{"compound": "SiO2 (amorphous, 4.1 surface OH per nm²)", "system": "surface O atom (bonded to Si, and to Si of the adsorbate; accepting an H bond from O; 0.4 Å below the adsorbate-free surface's top heavy atom) beside the adsorbed product of the step O-H* + SiPh(OMe)3 → O-SiPh(OMe)2* + MeOH, coverage = 0.69/nm2", "method": "r²SCAN on r²SCAN+rVV10 geometries", "remark": "one small patch, and a learned potential made the glass; the surface is metastable, as it has a lower form; the product may have lower forms", "ground-state q_Bader(O) [e]": -1.62, "Bader atomic charge q(O) in the core-hole final state, hole charge counted [e]": -0.92}
{"compound": "bare amorphous Al2O3", "system": "surface O atom (bonded to H and 2 Al; level with the adsorbate-free surface's top heavy atom) beside reacted HCl (split into Cl (on Al) and H (on O)), coverage 0.90 per nm²", "method": "r²SCAN on r²SCAN+rVV10 geometries", "remark": "one small patch, and a learned potential made the glass; other products may be lower", "ground-state q_Bader(O) [e]": -1.51, "Bader atomic charge q(O) in the core-hole final state, hole charge counted [e]": -0.88}
{"compound": "clean (111) surface of rhodium", "system": "O atom (in C5O5W; bonded to C, and to Rh of the surface) of the adsorbed product of the step W(CO)5* → W(CO)4* + CO* (earlier: W(CO)6 dissociates at its bond to CO), coverage = 1.01/nm2", "method": "r²SCAN on r²SCAN+rVV10 geometries", "remark": "the product may have lower forms", "ground-state q_Bader(O) [e]": -1.15, "Bader atomic charge q(O) in the core-hole final state, hole charge counted [e]": -0.75, "Bader electrons gained by the adsorbate upon core-hole creation (overestimates the charge transfer)": 0.81}
{"compound": "monoclinic HfO2", "space_group": "P21/c", "system": "Ti on Hf's site next to interstitial H, charge +1", "method": "DFT (r2SCAN)", "Bader charge on a single O atom at 1.2 Å from the defect centre [e]": -1.32, "⟨q_Bader⟩ over 2 O atoms at 1.9 Å from the defect centre [e]": -1.33, "Bader charge on a single O atom at 2.2 Å from the defect centre [e]": -1.25, "Bader charge on a single O atom at 2.5 Å from the defect centre [e]": -1.20, "Bader charge on a single O atom at 2.8 Å from the defect centre [e]": -1.29, "Bader charge on a single Hf atom at 2.9 Å from the defect centre [e]": 2.66}
{"compound": "pristine monoclinic ZrO2(-111)", "system": "surface O atom (bonded to 3 Zr, and to Hf of the adsorbate; 0.5 Å below the adsorbate-free surface's top heavy atom; one of 2 alike) beside the adsorbed product of the step Hf(NMe2)4 → Hf(NMe2)3* + NMe2*, coverage = 0.75/nm2", "method": "r²SCAN on r²SCAN+rVV10 geometries", "remark": "the product may have lower forms", "ground-state q_Bader(O) [e]": -1.37, "Bader atomic charge q(O) in the core-hole final state, hole charge counted [e]": -0.84, "max–min spread in initial-state O 1s chemical shifts among like atoms [eV]": 0.13}
{"compound": "InGaZnO4 (amorphous, 6.9 surface OH per nm²)", "system": "surface O atom (bonded to Ga and In, and to Mo of the adsorbate; 2.0 Å below the adsorbate-free surface's top heavy atom) beside intact adsorbed MoO2Cl2, coverage = 0.86/nm2", "method": "r²SCAN on r²SCAN+rVV10 geometries", "remark": "one small patch, and a learned potential made the glass; the surface is metastable, as it has a lower form; partly dissociated, with a bond stretched by over 18%; at best metastable, as a reacted form is lower; a bond of the surface opens", "ground-state q_Bader(O) [e]": -1.15, "Bader atomic charge q(O) in the core-hole final state, hole charge counted [e]": -0.75}
{"compound": "bare RuAl(110)", "system": "O atom (bonded to C; one of 3 alike) of intact adsorbed Mo(CO)6, coverage 1.00 per nm²", "method": "r²SCAN on r²SCAN+rVV10 geometries", "remark": "at best metastable, as a reacted form is lower", "ground-state q_Bader(O) [e]": -1.12, "max–min spread in initial-state O 1s chemical shifts among like atoms [eV]": 0.19}
{"compound": "hydroxylated (0001) surface of wurtzite ZnO with 5.6 bridging OH groups per nm²", "system": "surface O atom (bonded to Zn, and to Hf of the adsorbate; 0.6 Å above the adsorbate-free surface's top heavy atom) beside the adsorbed product of the step O-H* + HfCl4 → O-HfCl3* + HCl, coverage = 0.92/nm2", "method": "r²SCAN on r²SCAN+rVV10 geometries", "remark": "the slab has an unscreened polarization field; the product may have lower forms", "ground-state q_Bader(O) [e]": -1.18, "Bader atomic charge q(O) in the core-hole final state, hole charge counted [e]": -0.72}
{"compound": "HfO4Zr", "space_group": "Pc, #7", "system": "Ge_{Hf} center, polar orthorhombic phase, Hf and Zr in alternate (001) planes, charge -2, atom: O with 2 Zr at 2.06 to 2.18 Å, 1 Hf at 2.07 Å and 1 Ge at 2.66 Å, 2.7 Å from the defect", "method": "DFT (r2SCAN)", "O Bader charge q (ground state) [e]": -1.31, "Δq_Bader(O) relative to the pristine bulk [e]": 0.04}
{"compound": "bare, unpassivated (101) surface of the anatase polymorph of TiO2", "system": "surface O atom (bonded to 3 Ti, and to Hf of the adsorbate; 1.2 Å below the adsorbate-free surface's top heavy atom; one of 2 alike) beside the adsorbed product of the step HfCl3* → HfCl2* + Cl* (earlier: HfCl4 dissociates at its bond to Cl), coverage = 0.86/nm2", "method": "r²SCAN on r²SCAN+rVV10 geometries", "remark": "the product may have lower forms", "ground-state q_Bader(O) [e]": -1.29, "Bader atomic charge q(O) in the core-hole final state, hole charge counted [e]": -0.82, "max–min spread in initial-state O 1s chemical shifts among like atoms [eV]": 0.19}
{"compound": "bixbyite In2O3", "system": "S_{O} center, charge +2, atom: O with 1 S at 1.68 Å and 2 In at 2.27 to 2.29 Å, 1.7 Å from the defect", "method": "DFT (r2SCAN)", "O Bader charge q (ground state) [e]": -1.18, "Δq_Bader(O) relative to the pristine bulk [e]": 0.11}
{"compound": "OH-terminated MgO(111) with a bridging OH density of 13.1 nm⁻²", "system": "surface O atom (bonded to 2 H and 3 Mg; donating an H bond to Cl, donating an H bond to O; 0.2 Å above the adsorbate-free surface's top heavy atom) beside intact adsorbed TiCl4, coverage = 1.09/nm2", "method": "r²SCAN on r²SCAN+rVV10 geometries", "remark": "a bond of the surface opens", "ground-state q_Bader(O) [e]": -1.44, "Bader atomic charge q(O) in the core-hole final state, hole charge counted [e]": -0.93}
{"compound": "β-Ga2O3", "space_group": "C2/m", "system": "Al on Ga's site next to interstitial O, charge 0, on the Ga site with 6 O at 1.94 to 2.07 Å and the O site with 3 Ga at 1.84 to 1.94 Å, atom: O with 1 O at 1.46 Å, 1 Al at 1.84 Å and 1 Ga at 1.87 Å, bonded to the defect's own O", "method": "DFT (r2SCAN)", "O Bader charge q (ground state) [e]": -0.83, "Δq_Bader(O) relative to the pristine bulk [e]": 0.47}
{"compound": "rutile O2Sn", "space_group": "P42/mnm, #136", "system": "C_{O} center, net charge +2 e", "method": "DFT (r2SCAN)", "remark": "the vacancy's electrons may be shared out unevenly", "Bader charge on a single O atom at 3.4 Å from the defect centre [e]": -1.27, "Bader charge on a single Sn atom at 3.5 Å from the defect centre [e]": 2.38, "Bader charge on a single O atom at 3.6 Å from the defect centre [e]": -1.27, "Bader charge on a single O atom at 3.7 Å from the defect centre [e]": -1.27, "Bader charge on a single O atom at 3.8 Å from the defect centre [e]": -1.27, "⟨q_Bader⟩ over 2 O atoms at 4.0 Å from the defect centre [e]": -1.27}
{"compound": "Ru(0001)-(2×2) with 0.25 ML of O in hcp sites", "system": "surface O atom (bonded to Ru, and to Si of the adsorbate; 0.8 Å above the adsorbate-free surface's top heavy atom) beside reacted SiH2(NMe2)2 (split into C4H12N2Si (on O and Ru) and 2 × H (on Ru)), coverage = 0.99/nm2", "method": "r²SCAN on r²SCAN+rVV10 geometries", "remark": "other products may be lower", "ground-state q_Bader(O) [e]": -1.32, "Bader atomic charge q(O) in the core-hole final state, hole charge counted [e]": -0.85}
{"compound": "AlN(0001), with OH on three in four of the top Al atoms and H2O on the rest", "system": "surface O atom (bonded to 2 H and Al; donating an H bond to Cl, donating an H bond to O; level with the adsorbate-free surface's top heavy atom) beside reacted HfCl4 (split into Cl3Hf (on O) and Cl (with no bond to the surface)), coverage 1.00 per nm²", "method": "r²SCAN on r²SCAN+rVV10 geometries", "remark": "the slab has an unscreened polarization field; the surface is metastable, as it has a lower form; other products may be lower", "ground-state q_Bader(O) [e]": -1.44, "Bader atomic charge q(O) in the core-hole final state, hole charge counted [e]": -0.88}